Calculated properties

NaRhSe2 [R-3m], neutral Rh antisite on the Se site (RhSe), supercell of 28 atoms by PBEsol → total spin moment ms of the cell 1 μB, highest spin magnetic moment among all atomic sites 0.594 μB
lead ferrotantalate (Pb2FeTaO6) [Amm2], neutral missing O atom (VO) (next to 2 Ta), supercell of 30 atoms by r2SCAN+rVV10 (remark: not the ground state) → total spin moment ms of the cell 13 μB, highest spin magnetic moment among all atomic sites 3.787 μB
Cd2HgS3 [Cm], Cu at the Cd position (CuCd) (site 4 of 4), substituted fraction x = 1/12 by PBEsol+D3 (remark: doubtful) → total spin moment ms of the cell 0.245 μB, highest spin magnetic moment among all atomic sites 0.078 μB
L21 AlCo2Ta, Zn at the Co position (ZnCo), substituted fraction x = 1/16 by r²SCAN → total spin moment ms of the cell 15 μB, highest spin magnetic moment among all atomic sites 1.237 μB
Cu3LiMnS4 [P-43m], neutral Li antisite on the Mn site (LiMn), supercell of 36 atoms by PBEsol → total spin moment ms of the cell 6.011 μB, highest spin magnetic moment among all atomic sites 2.238 μB
AgAsCaO4 [Cmcm], Si at the As position (SiAs), substituted fraction x = 1/4 by r²SCAN → total spin moment ms of the cell 1 μB, highest spin magnetic moment among all atomic sites 0.134 μB
MnGaGe [P4/nmm], Sb substituting for Ge, 1 in 8 by BEEF-vdW (remark: doubtful) → total spin moment ms of the cell 19.19 μB
rubidium cyanamide (Rb2CN2) [C2/m], neutral missing Rb atom (VRb), supercell of 35 atoms by r²SCAN → total spin moment ms of the cell 1 μB, highest spin magnetic moment among all atomic sites 0.049 μB
Cd7Se5Te3Zn [Pm], As at the Se position (AsSe) (site 2 of 5), substituted fraction x = 1/10 by EV93 (remark: doubtful) → total spin moment ms of the cell 0.360 μB, highest spin magnetic moment among all atomic sites 0.091 μB
NaSrLaF6 [P3], neutral H interstitial, 27-atom cell by PBEsol+SOC → total spin moment ms of the cell 1 μB, magnitude of the largest atomic orbital magnetic moment 0.000 μB
CdO4Rh2 [Fd-3m], neutral missing Rh atom (VRh), supercell of 28 atoms by PBEsol (remark: doubtful: the moment doesn't fit the electron count, so bands are partly filled on this k-mesh) → total spin moment ms of the cell 0.792 μB, highest spin magnetic moment among all atomic sites 0.136 μB
AlCu2InS2Se2 [C2], neutral missing Al atom (VAl), supercell of 32 atoms by r²SCAN (remark: doubtful: the moment doesn't fit the electron count, so bands are partly filled on this k-mesh) → total spin moment ms of the cell 0.827 μB, highest spin magnetic moment among all atomic sites 0.074 μB
MnO6PbTe [P312], F at the O position (FO), doped with 5.56% fluorine by r²SCAN (remark: not the ground state) → total spin moment ms of the cell 10 μB, highest spin magnetic moment among all atomic sites 3.418 μB
VNi2Si3 [P-4m2], Bi substituting for Si (site 1 of 3), 8.33% Bi by r²SCAN (remark: doubtful) → total spin moment ms of the cell 5.001 μB, highest spin magnetic moment among all atomic sites 1.170 μB
LiO6Ti3 [R3], neutral missing Ti atom (VTi) (site 3 of 3), supercell of 40 atoms by mBEEF → total spin moment ms of the cell 0.001 μB, highest spin magnetic moment among all atomic sites 0.000 μB
lithium chloride (LiCl) [F-43m], Pb at the Li position (PbLi), substituted fraction x = 1/27 by PBEsol+SOC (remark: doubtful) → total spin moment ms of the cell 0.340 μB, highest spin magnetic moment among all atomic sites 0.109 μB, magnitude of the largest atomic orbital magnetic moment 0.209 μB
scheelite-type SrMoO4 [I41/a], Sb substituting for Mo, 1 in 4 by revTPSS → total spin moment ms of the cell 1 μB, highest spin magnetic moment among all atomic sites 0.153 μB
Bi3Sr5 [P6_3/mcm], Eu at the Sr position (EuSr) (14-fold site), substituted fraction x = 1/20 by PBEsol (remark: doubtful) → total spin moment ms of the cell 5.15 μB
cubic double perovskite strontium aluminum tantalate, Fe at the Ta position (FeTa), substituted fraction x = 1/4 by LDA+U → total spin moment ms of the cell 3 μB, highest spin magnetic moment among all atomic sites 2.833 μB
antifluorite dimagnesium silicide, Ir at the Mg position (IrMg), substituted fraction x = 1/32 by PBEsol (remark: doubtful: the moment doesn't fit the electron count, so bands are partly filled on this k-mesh) → total spin moment ms of the cell 0.773 μB, highest spin magnetic moment among all atomic sites 0.182 μB
GaMn3Pt12 [P4/mmm] by mTASK (remark: doubtful) → total spin moment ms of the cell 13.81 μB
rutile-type silicon(IV) oxide, P at the Si position (PSi), substituted fraction x = 1/8 by LDA (remark: doubtful) → total spin moment ms of the cell 0.500 μB, highest spin magnetic moment among all atomic sites 0.165 μB
Al6C3N2 [R-3m], Te substituting for N, 1 in 8 by HSE06 (remark: doubtful) → total spin moment ms of the cell 0.500 μB, highest spin magnetic moment among all atomic sites 0.016 μB
rock-salt YN [Fm-3m], Pb substituting for Y, 1 in 16 by WC (remark: doubtful) → total spin moment ms of the cell 0.379 μB, highest spin magnetic moment among all atomic sites 0.062 μB